Simulation summary

According to PET-OMat-S (machine-learned potential), AsGa8N4P2Sb (Cm) has an energy of formation of -0.09 eV per atom.
At the LDA level, Cu5Al3 (P3m1) shows an energy of formation of -0.01 eV per atom.
At the PBEsol level, KRbS (Pnma) shows an energy of formation of -1.07 eV per atom.
According to SOGGA11, MgYNi2 (P63/mmc) has an energy of formation of -0.35 eV per atom.
At the AM05 level, Co3CuMoTa (R3m) (remark: doubtful: it includes the strain energy of another functional's geometry) shows an energy of formation of 0.01 eV per atom.
According to HSE06, CdPbS4Sn2 (P2/m) (remark: doubtful: it includes the strain energy of another functional's geometry) has an energy of formation of -0.42 eV per atom.
According to mBEEF, Ge2MnTe4 (R-3m) (remark: doubtful: it includes the strain energy of another functional's geometry) has an energy of formation of -0.16 eV per atom.
At the PET-MAD-S 1.6 (machine-learned potential) level, AlMg3Pt4 (I4/mmm) shows an energy of formation of -0.99 eV per atom.
According to MS-B86bl, NbPdSe6Ta (Cm) (remark: doubtful: it includes the strain energy of another functional's geometry) has an energy of formation of -0.64 eV per atom.
According to optPBE-vdW, CdNi5 (Cmmm) (remark: doubtful: it includes the strain energy of another functional's geometry) has an energy of formation of 0.11 eV per atom.
According to RPA@r2SCAN, MoNa3O4 (I-42m) has an energy of formation of -1.92 eV per atom.
According to r2SCAN+SOC, SrLi2Y3S6 (C2/m) has an energy of formation of -2.21 eV per atom.
At the r2SCAN level, C3Ge2Sn2 (R3m) shows an energy of formation of 0.85 eV per atom.
At the rMS-RPBEl level, Ti2CN (C2/m) (remark: doubtful: it includes the strain energy of another functional's geometry) shows an energy of formation of -1.30 eV per atom.
At the LDA level, IrTi (Pmma) (remark: doubtful: it includes the strain energy of another functional's geometry) shows an energy of formation of -0.89 eV per atom.
According to PBEsol, Co7Zr (Fm-3m) has an energy of formation of 0.03 eV per atom.
According to r2SCAN, As2Au2BaPb (P-3m1) has an energy of formation of -0.60 eV per atom.
According to MACE-MPA-0 (machine-learned potential), CoNiGeSi3 (R3m) has an energy of formation of -0.36 eV per atom.
At the r2SCAN level, BeZn3Cd6S2Te8 (P1) shows an energy of formation of -0.59 eV per atom.
At the MACE-MPA-0 (machine-learned potential) level, CNTa2 (I41/amd) shows an energy of formation of -0.82 eV per atom.
According to SCAN, MoB4 (molybdenum tetraboride) (Immm) (remark: doubtful: it includes the strain energy of another functional's geometry) has an energy of formation of -0.14 eV per atom.
According to LDA, Ag2Al3Zn3 (R32) has an energy of formation of -0.04 eV per atom.
At the N12 level, CoH6Rb3 (Fm-3m) shows an energy of formation of -0.06 eV per atom.
At the rev-vdW-DF2 level, ordered InTe0.5Se0.5 (P-6m2) shows an energy of formation of -0.39 eV per atom.
At the r2SCAN level, ordered Cd0.375Hg0.125Zn0.5S (R3m) shows an energy of formation of -0.78 eV per atom.
At the PBEsol level, Cu5Co6Ga (Cmmm) shows an energy of formation of 0.12 eV per atom.
At the rVV10 level, Hf2Ta3N4 (P-3m1) (remark: doubtful: it includes the strain energy of another functional's geometry) shows an energy of formation of -1.23 eV per atom.
At the LDA level, La4OSc2 (I4/mmm) shows an energy of formation of -0.63 eV per atom.
At the HSE06 level, Ir5P5Ta4 (I-4) shows an energy of formation of -0.68 eV per atom.
According to PET-OMat-S (machine-learned potential), Mo2NiSi2 (C2/m) has an energy of formation of -0.35 eV per atom.
According to LDA, NbSeTi (P4/nmm) (remark: doubtful: it includes the strain energy of another functional's geometry) has an energy of formation of -0.79 eV per atom.
At the PET-OMat-S+D3(BJ) (machine-learned potential) level, ordered SnS1.5Se0.5 (P-1) shows an energy of formation of -0.50 eV per atom.